{"compound": "2H-WSe₂ (P63/mmc) doped on the Se site to Cl/(Cl + Se) = 6.25% (2.0×10²¹ cm⁻³)", "system": "bulk layered structure, periodically repeated neutral impurities, r2SCAN+rVV10 lattice of the pure host, spin-orbit coupling not included", "method": "LAK on r2SCAN+rVV10 geometries", "remark": "not checked against measurements; the sampled k-points may miss some valleys", "EF − E_CBM of the pure host at equal electron concentration with a homogeneous compensating background charge [eV]": 0.295}
{"compound": "MgZnO2 (Pmc21) with In on 3.12% of the Zn sites (6.6×10²⁰ cm⁻³)", "system": "ordered alloy, periodic array of neutral dopants, at the undoped r2SCAN lattice, no spin-orbit coupling", "method": "r2SCAN", "remark": "not checked against measurements", "EF − EC [eV]": 0.697}